Calculated properties

- orthorhombic Pb3STe2 (Cmmm): r²SCAN+rVV10 (remark: doubtful: it includes the strain energy of another functional's geometry) enthalpy of formation -0.51 eV atom⁻¹
- tetragonal intermetallic RhPtAl2 (P4/mmm): SevenNet-l3i5 (machine-learned potential) (remark: without LO-TO splitting) highest-frequency Γ mode without LO–TO splitting 382 cm-1
- orthorhombic Ta2WCN2 (Amm2), (100)-plane biaxial strain: +0.8%: PBEsol lattice parameter a 2.847 Å, unit-cell edge length b 8.853 Å, c lattice constant 5.100 Å, ρ 15.13 g/cm³, mean NN distance 2.207 Å, shortest bond length from N to its first coordination sphere 2.212 Å
- Sr2HfSiO6 (P4/mmm), at 5 GPa: BLYP (remark: doubtful) directionally averaged hole effective mass (harmonic mean) 1.374 m_0
- tetragonal SiGeO4 (I4_1md), uniaxial [001] strain of +2%: PBEsol+D3(BJ) theoretical minimum direct band gap 2.808 eV
- tetragonal strontium titanium ruthenium oxide (Sr2TiRuO6) (P4/mmm): LDA enthalpy of formation -3.03 eV atom⁻¹
- rhombohedral intermetallic AgNiAl (R3m): SevenNet-l3i5 (machine-learned potential) softest optical mode frequency at q = 0 (negative if unstable) 75.86 cm-1
- tetragonal hafnium germanide (Hf3Ge2) (P4/mbm): MS2 (remark: doubtful: it includes the strain energy of another functional's geometry) enthalpy of formation -0.77 eV atom⁻¹
- rhombohedral Al4PAs3 (R3m): PBE polycrystalline transverse sound velocity 3.546 km s⁻¹, Debye temperature derived from elastic moduli 413.3 K
- wurtzite AlSb: r²SCAN theoretical bandgap energy 1.38 eV; vs expt.: AlSb (zincblende, F-43m): band gap = 1.6 eV (0 K)
- tetragonal nickel magnesium aluminum carbide (Ni6MgAlC2) (P4/mmm), (001)-plane biaxial strain: -1.5%: PBE atomic volume 10.7 Å3/atom
- L12 Au3Ni, 8 GPa: PET-OMat-S (machine-learned potential) softest optical mode frequency at q = 0 (negative if unstable) 91.96 cm-1